First-principles data

When ZnHf4C2S (space group #187) (on the lattice of Hf4ZnN2S) is calculated with vdW-DF2, the density of states within about 0.2 eV of the Fermi level is 0.525 states/eV per atom.
When AlZr3C (space group #221) is calculated with WC, the density of states within about 0.2 eV of the Fermi level is 0.469 states/eV per atom.
We ran PET-OMat-S (machine-learned potential) on AlCu3 (space group #44) and found that its formation energy is -0.16 eV per atom. As measured, AlCu3 (phase not stated) has a formation enthalpy of -0.182 eV/atom (298 K).
When Al2GaAs3 (space group #71) is calculated with PET-OMAD-S (machine-learned potential), the volume is 18.3 Å³ per atom.
When TlHBr (space group #71) is calculated with DFT (r2SCAN) (remark: doubtful), the hole mass (harmonic mean over directions) is 0.656 m_e.
When SnInNi3Se2 (space group #166) is calculated with DFT (PBEsol), the volume is 16.5 Å³ per atom.
We ran DFT (PBEsol) on Cu2NiMo (space group #99) and found that its mean Fermi velocity is 3.625 10⁵ m/s, its shear modulus (Hill average) is 86.84 GPa, its Young's modulus (Hill average) is 228.7 GPa, its elastic constant C11 is 352.3 GPa, its elastic constant C12 is 120.6 GPa and its elastic constant C13 is 168.2 GPa.
When Ag3ScY2O6 (space group #12) is calculated with DFT (PBEsol), the shear modulus (Hill average) is 33.82 GPa, the Young's modulus (Hill average) is 92.92 GPa, the Poisson's ratio (Hill average) is 0.374, the longitudinal speed of sound in a polycrystal is 5.364 km/s and the transverse speed of sound in a polycrystal is 2.408 km/s.